Calculated properties

Hf3TiZn2 [P4mm]; r²SCAN; volume-normalised absorption cross-section of a small spherical particle in water over 400–700 nm 12 μm²/μm³; volume-normalised absorption cross-section of a small spherical particle in water over 700–1350 nm 5.1 μm²/μm³
Ga2CuY2 [P4/mbm]; r²SCAN; volume-normalised absorption cross-section of a small spherical particle in water over 400–700 nm 19 μm²/μm³; volume-normalised absorption cross-section of a small spherical particle in water over 700–1350 nm 5.6 μm²/μm³
Pt3RhNb12 [Pmmm]; r²SCAN; volume-normalised absorption cross-section of a small spherical particle in water over 400–700 nm 9.3 μm²/μm³; volume-normalised absorption cross-section of a small spherical particle in water over 700–1350 nm 2.8 μm²/μm³
BeLa2Sb4 [P-4m2]; r2SCAN+rVV10; volume-normalised absorption cross-section of a small spherical particle in water over 400–700 nm 14 μm²/μm³; volume-normalised absorption cross-section of a small spherical particle in water over 700–1350 nm 7.3 μm²/μm³
HfGaTe [P4/nmm]; r²SCAN; volume-normalised absorption cross-section of a small spherical particle in water over 400–700 nm 11 μm²/μm³; volume-normalised absorption cross-section of a small spherical particle in water over 700–1350 nm 9.7 μm²/μm³
Ga3InAu2 [P-4m2]; r²SCAN; volume-normalised absorption cross-section of a small spherical particle in water over 400–700 nm 9.0 μm²/μm³; volume-normalised absorption cross-section of a small spherical particle in water over 700–1350 nm 4.0 μm²/μm³
Sc2Ni6Si [C2/m]; r²SCAN; volume-normalised absorption cross-section of a small spherical particle in water over 400–700 nm 16 μm²/μm³; volume-normalised absorption cross-section of a small spherical particle in water over 700–1350 nm 4.2 μm²/μm³
Zn2Ba3As4 [C2/m]; r2SCAN+rVV10; volume-normalised absorption cross-section of a small spherical particle in water over 400–700 nm 7.1 μm²/μm³; volume-normalised absorption cross-section of a small spherical particle in water over 700–1350 nm 1.1 μm²/μm³
Al10Ni2Y [Cmcm]; r²SCAN; volume-normalised absorption cross-section of a small spherical particle in water over 400–700 nm 10 μm²/μm³; volume-normalised absorption cross-section of a small spherical particle in water over 700–1350 nm 2.9 μm²/μm³
BiSn4In5 [P4/mmm]; r²SCAN; volume-normalised absorption cross-section of a small spherical particle in water over 400–700 nm 4.9 μm²/μm³; volume-normalised absorption cross-section of a small spherical particle in water over 700–1350 nm 1.6 μm²/μm³
Cd2BaGe2 [I4/mmm]; r²SCAN; volume-normalised absorption cross-section of a small spherical particle in water over 400–700 nm 13 μm²/μm³; volume-normalised absorption cross-section of a small spherical particle in water over 700–1350 nm 4.5 μm²/μm³
Heusler InNi2Mg [Fm-3m]; r²SCAN; volume-normalised absorption cross-section of a small spherical particle in water over 400–700 nm 21 μm²/μm³; volume-normalised absorption cross-section of a small spherical particle in water over 700–1350 nm 7.8 μm²/μm³
InAu6Pd [P-6m2]; r²SCAN; volume-normalised absorption cross-section of a small spherical particle in water over 400–700 nm 24 μm²/μm³; volume-normalised absorption cross-section of a small spherical particle in water over 700–1350 nm 3.4 μm²/μm³
Au8Pt4Ba [I4/mmm]; r²SCAN; volume-normalised absorption cross-section of a small spherical particle in water over 400–700 nm 19 μm²/μm³; volume-normalised absorption cross-section of a small spherical particle in water over 700–1350 nm 5.7 μm²/μm³
MnPrGe [P4/nmm]; r²SCAN; volume-normalised absorption cross-section of a small spherical particle in water over 400–700 nm 14 μm²/μm³; volume-normalised absorption cross-section of a small spherical particle in water over 700–1350 nm 3.7 μm²/μm³
Ir4CaSi2 [P4_2/mnm]; r²SCAN; volume-normalised absorption cross-section of a small spherical particle in water over 400–700 nm 11 μm²/μm³; volume-normalised absorption cross-section of a small spherical particle in water over 700–1350 nm 4.6 μm²/μm³
Ga3AgZr2 [Cm]; r²SCAN; volume-normalised absorption cross-section of a small spherical particle in water over 400–700 nm 13 μm²/μm³; volume-normalised absorption cross-section of a small spherical particle in water over 700–1350 nm 5.2 μm²/μm³
RuFe3Sc2 [R-3m]; r²SCAN; volume-normalised absorption cross-section of a small spherical particle in water over 400–700 nm 14 μm²/μm³; volume-normalised absorption cross-section of a small spherical particle in water over 700–1350 nm 3.7 μm²/μm³
Mg8Ni2In3 [Cmmm]; r²SCAN; volume-normalised absorption cross-section of a small spherical particle in water over 400–700 nm 12 μm²/μm³; volume-normalised absorption cross-section of a small spherical particle in water over 700–1350 nm 3.5 μm²/μm³
Sn3Ti5O [P6_3/mcm]; r²SCAN; volume-normalised absorption cross-section of a small spherical particle in water over 400–700 nm 15 μm²/μm³; volume-normalised absorption cross-section of a small spherical particle in water over 700–1350 nm 5.4 μm²/μm³
GaZnZrMg [Pmmm]; r²SCAN; volume-normalised absorption cross-section of a small spherical particle in water over 400–700 nm 14 μm²/μm³; volume-normalised absorption cross-section of a small spherical particle in water over 700–1350 nm 6.5 μm²/μm³
Al4AuY5 [P4/mmm]; r²SCAN; volume-normalised absorption cross-section of a small spherical particle in water over 400–700 nm 14 μm²/μm³; volume-normalised absorption cross-section of a small spherical particle in water over 700–1350 nm 4.0 μm²/μm³
CaBiAs2O8 [I-4]; r²SCAN; volume-normalised absorption cross-section of a small spherical particle in water over 400–700 nm 7.8 μm²/μm³; volume-normalised absorption cross-section of a small spherical particle in water over 700–1350 nm 14 μm²/μm³
Sc5Pt4Ge6 [Immm]; r²SCAN; volume-normalised absorption cross-section of a small spherical particle in water over 400–700 nm 11 μm²/μm³; volume-normalised absorption cross-section of a small spherical particle in water over 700–1350 nm 4.2 μm²/μm³
Pt3TaLa2Si4 [P-4m2]; r²SCAN; volume-normalised absorption cross-section of a small spherical particle in water over 400–700 nm 15 μm²/μm³; volume-normalised absorption cross-section of a small spherical particle in water over 700–1350 nm 4.8 μm²/μm³
Au4Mg2Sr [I4/mmm]; r²SCAN; volume-normalised absorption cross-section of a small spherical particle in water over 400–700 nm 18 μm²/μm³; volume-normalised absorption cross-section of a small spherical particle in water over 700–1350 nm 4.9 μm²/μm³
Rh4HfY3 [P4/mmm]; r²SCAN; volume-normalised absorption cross-section of a small spherical particle in water over 400–700 nm 22 μm²/μm³; volume-normalised absorption cross-section of a small spherical particle in water over 700–1350 nm 6.7 μm²/μm³
Co3Ti2Si [P6_3/mmc]; r²SCAN; volume-normalised absorption cross-section of a small spherical particle in water over 400–700 nm 11 μm²/μm³; volume-normalised absorption cross-section of a small spherical particle in water over 700–1350 nm 3.9 μm²/μm³
FeB-type HfB [Pnma]; r²SCAN; volume-normalised absorption cross-section of a small spherical particle in water over 400–700 nm 14 μm²/μm³; volume-normalised absorption cross-section of a small spherical particle in water over 700–1350 nm 8.4 μm²/μm³
Zr2AuAl [P4/mmm]; r²SCAN; volume-normalised absorption cross-section of a small spherical particle in water over 400–700 nm 16 μm²/μm³; volume-normalised absorption cross-section of a small spherical particle in water over 700–1350 nm 5.5 μm²/μm³
Ga2ZnAu2Y [P-3m1]; r²SCAN; volume-normalised absorption cross-section of a small spherical particle in water over 400–700 nm 18 μm²/μm³; volume-normalised absorption cross-section of a small spherical particle in water over 700–1350 nm 4.4 μm²/μm³
Ir3Pd [I4/mmm]; r²SCAN; volume-normalised absorption cross-section of a small spherical particle in water over 400–700 nm 6.9 μm²/μm³; volume-normalised absorption cross-section of a small spherical particle in water over 700–1350 nm 1.4 μm²/μm³